{"compound": "monoclinic Ca2Au3Zn", "space_group": "No. 8", "method": "DFT (r2SCAN)", "colour CIELAB (L*)": 77, "colour CIELAB (a*)": 1, "colour CIELAB (b*)": -9, "colour CIELAB (C*)": 9}
{"compound": "hexagonal Zr4AuInC2", "space_group": "No. 187", "method": "DFT (r2SCAN)", "colour CIELAB (L*)": 72, "colour CIELAB (a*)": 3, "colour CIELAB (b*)": 1, "colour CIELAB (C*)": 4}
{"compound": "monoclinic AgZn3Al4", "space_group": "No. 12", "method": "DFT (r2SCAN)", "colour CIELAB (L*)": 94, "colour CIELAB (a*)": 0.00, "colour CIELAB (b*)": -1, "colour CIELAB (C*)": 1}
{"compound": "monoclinic Mg2AgZnGa", "space_group": "No. 11", "method": "DFT (r2SCAN)", "colour CIELAB (L*)": 88, "colour CIELAB (a*)": 0.00, "colour CIELAB (b*)": -2, "colour CIELAB (C*)": 2}
{"compound": "ErCu4Au", "space_group": "F-43m", "method": "DFT (r2SCAN)", "colour CIELAB (L*)": 75, "colour CIELAB (a*)": -7, "colour CIELAB (b*)": -7, "colour CIELAB (C*)": 10}
{"compound": "tetragonal CaScGa2", "space_group": "No. 123", "method": "DFT (r2SCAN)", "colour CIELAB (L*)": 81, "colour CIELAB (a*)": -3, "colour CIELAB (b*)": 1, "colour CIELAB (C*)": 3}
{"compound": "tetragonal LaCo2C2", "space_group": "No. 139", "method": "DFT (r2SCAN)", "colour CIELAB (L*)": 78, "colour CIELAB (a*)": 0.00, "colour CIELAB (b*)": 5, "colour CIELAB (C*)": 5}
{"compound": "Mg2RuGa3", "space_group": "P63/mmc", "method": "DFT (r2SCAN)", "colour CIELAB (L*)": 78, "colour CIELAB (a*)": 0.00, "colour CIELAB (b*)": 3, "colour CIELAB (C*)": 3}
{"compound": "cubic ScMnCo4", "space_group": "No. 216", "method": "DFT (r2SCAN)", "colour CIELAB (L*)": 81, "colour CIELAB (a*)": 2, "colour CIELAB (b*)": 1, "colour CIELAB (C*)": 2}
{"compound": "monoclinic TaMo", "space_group": "No. 11", "method": "DFT (r2SCAN)", "colour CIELAB (L*)": 80, "colour CIELAB (a*)": 1, "colour CIELAB (b*)": 1, "colour CIELAB (C*)": 2}
{"compound": "FeB-type LaCu", "method": "DFT (r2SCAN)", "colour CIELAB (L*)": 83, "colour CIELAB (a*)": -3, "colour CIELAB (b*)": 11, "colour CIELAB (C*)": 12}
{"compound": "tetragonal Ba2Pd4AuSn3", "space_group": "No. 115", "method": "DFT (r2SCAN)", "colour CIELAB (L*)": 77, "colour CIELAB (a*)": 2, "colour CIELAB (b*)": 11, "colour CIELAB (C*)": 11}
{"compound": "rhombohedral HfPd4Al3", "space_group": "No. 166", "method": "DFT (r2SCAN)", "colour CIELAB (L*)": 79, "colour CIELAB (a*)": -5, "colour CIELAB (b*)": 11, "colour CIELAB (C*)": 12}
{"compound": "orthorhombic Mg5Rh2Ag", "space_group": "No. 55", "method": "DFT (r2SCAN)", "colour CIELAB (L*)": 77, "colour CIELAB (a*)": 2, "colour CIELAB (b*)": -1, "colour CIELAB (C*)": 2}
{"compound": "Fe6RhSi", "space_group": "P4/mmm", "method": "DFT (r2SCAN)", "colour CIELAB (L*)": 81, "colour CIELAB (a*)": 1, "colour CIELAB (b*)": 5, "colour CIELAB (C*)": 5}
{"compound": "cubic KMg4Mn6O15", "space_group": "No. 229", "method": "r2SCAN+U", "colour CIELAB (L*)": 38, "colour CIELAB (a*)": 0.00, "colour CIELAB (b*)": -14, "colour CIELAB (C*)": 14}
{"compound": "monoclinic MgCuAu4", "space_group": "No. 12", "method": "DFT (r2SCAN)", "colour CIELAB (L*)": 87, "colour CIELAB (a*)": 2, "colour CIELAB (b*)": 13, "colour CIELAB (C*)": 13}
{"compound": "LuCuSi", "space_group": "P63/mmc", "method": "DFT (r2SCAN)", "colour CIELAB (L*)": 80, "colour CIELAB (a*)": 1, "colour CIELAB (b*)": 22, "colour CIELAB (C*)": 22}
{"compound": "rhombohedral Pt3Ag2", "space_group": "No. 166", "method": "DFT (r2SCAN)", "colour CIELAB (L*)": 84, "colour CIELAB (a*)": 1, "colour CIELAB (b*)": 7, "colour CIELAB (C*)": 7}
{"compound": "ZrTaRh2", "space_group": "Amm2", "method": "DFT (r2SCAN)", "colour CIELAB (L*)": 78, "colour CIELAB (a*)": -2, "colour CIELAB (b*)": 3, "colour CIELAB (C*)": 4}
{"compound": "orthorhombic CaCu4Ga", "space_group": "No. 65", "method": "DFT (r2SCAN)", "colour CIELAB (L*)": 86, "colour CIELAB (a*)": 2, "colour CIELAB (b*)": 14, "colour CIELAB (C*)": 14}
{"compound": "tetragonal La3Hf2N6", "space_group": "No. 139", "method": "DFT (r2SCAN)", "colour CIELAB (L*)": 55, "colour CIELAB (a*)": 2, "colour CIELAB (b*)": -7, "colour CIELAB (C*)": 7}
{"compound": "cubic Y2MnGa6", "space_group": "No. 225", "method": "DFT (r2SCAN)", "colour CIELAB (L*)": 79, "colour CIELAB (a*)": 2, "colour CIELAB (b*)": 0.00, "colour CIELAB (C*)": 2}
{"compound": "Nb3VSn2C2", "space_group": "P3m1", "method": "DFT (r2SCAN)", "colour CIELAB (L*)": 74, "colour CIELAB (a*)": 2, "colour CIELAB (b*)": 1, "colour CIELAB (C*)": 3}